{"formula": "BaCuO2 (barium cuprate)", "sg": "#63", "xc": "r²SCAN", "T_MFA [K]": 448, "Curie–Weiss temperature [K]": -352}
{"formula": "W2TiAlO8", "sg": "#2", "xc": "r²SCAN", "T_MFA [K]": 726, "Curie–Weiss temperature [K]": -729, "width of the magnon spectrum [meV]": 253, "maximum spin wave speed c_max [km/s]": 63, "lowest magnon propagation speed [km/s]": 13}